DFT results

monoclinic In2GaAlAs4 (space group Cm, monoclinic) was studied in HSE06@PBE, where its theoretical smallest valence-to-conduction band gap at the same k-point equals 0.944 eV.
corundum-type Ga2O3 was studied in DFT (PBE), where its a equals 5.058 Å, its c-axis length equals 13.62 Å, its density equals 6.188 g/cm³, its avg. NN distance r_NN equals 1.952 Å and its mean separation ⟨d⟩ between gallium and its 6 closest neighbors equals 2.028 Å. Measurements on Ga2O3 (R-3c) find a = 4.983, c = 13.423 Å (α, corundum) and a density of 6.44 g/cm³ (α, X-ray density).
Within DFT (PBEsol), a (0001) slab of hcp Al (film thickness 7.0 Å) (remark: doubtful: it includes the strain energy of another functional's geometry) is found to have a surface energy per unit area of 0.9 J/m^2. Measurements on Al (Fm-3m) find a mean surface energy of 1.14 J/m² (at 23-32% of melting temperature, possibly oxidized surface, void annealing).
Within PET-OMat-S (machine-learned potential), InAlPBi (space group Pmm2) is found to have a volume of 29 Å³ per atom.
Mg2ZnSi3N6 (space group Cm) was studied in PBE+D3(BJ), where its static dielectric constant ε_0 equals 10.
A (0001) slab of hcp Li (space group P6_3/mmc, hexagonal) (film thickness 7.6 Å) was studied in PET-MAD-S 1.6 (machine-learned potential), where its surface energy per unit area equals 0.5 J/m^2.
Within PW91, a (100) slab of t-HfO2 (film thickness 5.4 Å) is found to have a theoretical smallest valence-to-conduction band gap at the same k-point of 2.557 eV. Measurements on bulk HfO2 (phase not stated) find a smallest direct gap of 5.9 eV.
A (100) slab of orthorhombic RuB2 (film thickness 8.5 Å) was studied in r2SCAN meta-GGA, where its WF equals 5.0 eV.